First-principles data

formula, method, result
"WS₂ (2H, freestanding monolayer, 2% biaxial compression) with P in place of one S atom", rev-vdW-DF2, stable defect charge q (E_F = midgap) -1 e
"WSe₂ (2H, freestanding monolayer, 2% biaxial compression) with Cl in place of one Se atom", dielectric-dependent range-separated hybrid r2SCAN, stable defect charge q (E_F = midgap) 1 e; highest stable charge state 1 e; lowest accessible stable charge state q -1 e
Ru on N's site in free-standing monolayer h-BN, rev-vdW-DF2, stable defect charge q (E_F = midgap) 0.00 e